Crystal	Symmetry	System	Theory	Result
TaMnCoAl	F-43m	+1.6% biaxial strain in the (110) plane	GGA-PBEsol	E(ε) − E(0) 8.461 meV per atom; average of the two in-plane principal stresses (tension taken as positive) 6.531 GPa
ordered Ba₀.₅Sr₀.₅Zr₀.₅Ti₀.₅O₃	#216	+4.5% strain along [001], no Poisson relaxation	GGA-PBEsol	E(ε) − E(0) 23.19 meV per atom; applied uniaxial stress (σ > 0 for tension) 11.61 GPa
ordered RuAs₁.₅P₀.₅	#6	(001)-plane biaxial strain: -1.2%	PET-OMAD-S (machine-learned potential)	E(ε) − E(0) 4.682 meV per atom; average of the two in-plane principal stresses (tension taken as positive) -4.034 GPa
NaBiS2	I41/amd	+1% uniaxial strain along [110]	r²SCAN	E(ε) − E(0) 0.504 meV per atom; applied uniaxial stress (σ > 0 for tension) 0.747 GPa